Computed values

With DFT-PBEsol, we obtain for AgCu3O2 (space group Cmce) (-2% uniaxial strain along [100]) an a of 5.616 angstrom, a c lattice constant of 8.524 angstrom, a mass density of 6.634 g/cc, an avg. NN distance rNN of 1.875 angstrom, a d_min(Cu–first shell) of 1.818 angstrom and a first-shell Cu bond distance (max.) of 1.818 angstrom.
With PBE+U, we obtain for CsBiV2O7 (space group Pmc2_1) an a of 11.15 angstrom, a b-axis lattice constant of 5.289 angstrom and a c lattice constant of 5.407 angstrom.